Formula  Symmetry  Case  Method  Remark  ⁹¹Zr anisotropic hyperfine coupling constant b (A∥ = a + 2b) [MHz]
monoclinic ZrO2  P21/c, #14  oxygen–silicon defect pair (O(i)–Si(Zr)), charge +1, spin 1/2, about C1 symmetry, nucleus: Zr with 8 O at 2.04 to 2.71 Å, 2.71 Å from the atom with the most spin  PBEsol on HSE06 geometries  the isotropic part lacks core polarization  0.39